- CaSnSe₂ in R-3m: HSE06 hybrid DFT net spin moment 0.0 μB/atom
- AgCu₂TaTe₄ in P-42m: r2SCAN+rVV10 net spin moment 0.0 μB/atom
- La3Ga3Al2O12 in Ia-3d: r2SCAN meta-GGA net spin moment 0.0 μB/atom
- rock-salt zinc monoxide in Fm-3m: r2SCAN meta-GGA net spin moment 0.0 μB/atom [experiment: ZnO (P63mc): saturation moment per atom 0.0045 μB (298 K, defect-induced magnetism, 480 nm thick film, maximum versus thickness; bulk is diamagnetic, SQUID magnetometry)]
- orthorhombic-I zirconium oxide: r2SCAN meta-GGA net spin moment 0.0 μB/atom
- Cs₄SrO₃ in Pbca: r2SCAN meta-GGA net spin moment 0.0 μB/atom
- Ca₂Hf₅O₁₂ in C2: HSE06 hybrid DFT net spin moment 0.0 μB/atom
- TbAl₂C₂ in P-3m1: r2SCAN meta-GGA (remark: 4f moments left out) net spin moment 0.0 μB/atom
- As2Te in P-3m1: r2SCAN+D4 net spin moment 0.0 μB/atom
- Sc₂O in Fd-3m: r2SCAN meta-GGA net spin moment 0.0 μB/atom
- MoSiC₂ in R3m: r2SCAN meta-GGA net spin moment 0.0 μB/atom
- Ga4Se3S in P63/mmc: r2SCAN+rVV10 net spin moment 0.0 μB/atom
- ScZr₂C₃ in Immm: r2SCAN meta-GGA net spin moment 0.0 μB/atom
- Na3NdAs in P4/nmm: r2SCAN meta-GGA (remark: 4f moments left out) net spin moment 0.0 μB/atom
- MgTeO₄ in Cmmm: r2SCAN meta-GGA net spin moment 0.0 μB/atom
- Y₃ON in C2/m: r2SCAN meta-GGA net spin moment 0.0 μB/atom